DFT (r2SCAN) predicts that KNb4O5F in P4/mmm has a ΔH_f of -2.5 eV per atom.